Sr6RhIr (C2/m) by r2SCAN+rVV10 => ratio of absorption cross-section to particle volume for a small sphere suspended in water at wavelengths of 400 to 700 nm 34 μm²/μm³, ratio of absorption cross-section to particle volume for a small sphere suspended in water at wavelengths of 700 to 1350 nm 9.4 μm²/μm³
CuP (Cmcm) by r2SCAN => ratio of absorption cross-section to particle volume for a small sphere suspended in water at wavelengths of 400 to 700 nm 17 μm²/μm³, ratio of absorption cross-section to particle volume for a small sphere suspended in water at wavelengths of 700 to 1350 nm 13 μm²/μm³
ZrNiZnIn (F-43m) by r2SCAN => ratio of absorption cross-section to particle volume for a small sphere suspended in water at wavelengths of 400 to 700 nm 11 μm²/μm³, ratio of absorption cross-section to particle volume for a small sphere suspended in water at wavelengths of 700 to 1350 nm 5.0 μm²/μm³
Ag2Zn3Al2 (C2/m) by r2SCAN => ratio of absorption cross-section to particle volume for a small sphere suspended in water at wavelengths of 400 to 700 nm 7.4 μm²/μm³, ratio of absorption cross-section to particle volume for a small sphere suspended in water at wavelengths of 700 to 1350 nm 2.3 μm²/μm³
Ho2Al3Ge4 (Cmce) by r2SCAN => ratio of absorption cross-section to particle volume for a small sphere suspended in water at wavelengths of 400 to 700 nm 9.1 μm²/μm³, ratio of absorption cross-section to particle volume for a small sphere suspended in water at wavelengths of 700 to 1350 nm 2.9 μm²/μm³
MnRuSi2 (Pmma) by r2SCAN => ratio of absorption cross-section to particle volume for a small sphere suspended in water at wavelengths of 400 to 700 nm 12 μm²/μm³, ratio of absorption cross-section to particle volume for a small sphere suspended in water at wavelengths of 700 to 1350 nm 8.7 μm²/μm³
HfFe4Cu (F-43m) by r2SCAN => ratio of absorption cross-section to particle volume for a small sphere suspended in water at wavelengths of 400 to 700 nm 16 μm²/μm³, ratio of absorption cross-section to particle volume for a small sphere suspended in water at wavelengths of 700 to 1350 nm 4.0 μm²/μm³
YRh2Zn4 (P42/mnm) by r2SCAN => ratio of absorption cross-section to particle volume for a small sphere suspended in water at wavelengths of 400 to 700 nm 17 μm²/μm³, ratio of absorption cross-section to particle volume for a small sphere suspended in water at wavelengths of 700 to 1350 nm 4.8 μm²/μm³
BaAgN (C2/m) by r2SCAN+rVV10 => ratio of absorption cross-section to particle volume for a small sphere suspended in water at wavelengths of 400 to 700 nm 33 μm²/μm³, ratio of absorption cross-section to particle volume for a small sphere suspended in water at wavelengths of 700 to 1350 nm 11 μm²/μm³
Ca2Rh4PtB4 (Fmmm) by r2SCAN => ratio of absorption cross-section to particle volume for a small sphere suspended in water at wavelengths of 400 to 700 nm 19 μm²/μm³, ratio of absorption cross-section to particle volume for a small sphere suspended in water at wavelengths of 700 to 1350 nm 3.2 μm²/μm³
Au2TiAl (P4/mmm) by r2SCAN => ratio of absorption cross-section to particle volume for a small sphere suspended in water at wavelengths of 400 to 700 nm 15 μm²/μm³, ratio of absorption cross-section to particle volume for a small sphere suspended in water at wavelengths of 700 to 1350 nm 6.8 μm²/μm³
TaV2Ga2 (P4/mbm) by r2SCAN => ratio of absorption cross-section to particle volume for a small sphere suspended in water at wavelengths of 400 to 700 nm 13 μm²/μm³, ratio of absorption cross-section to particle volume for a small sphere suspended in water at wavelengths of 700 to 1350 nm 4.6 μm²/μm³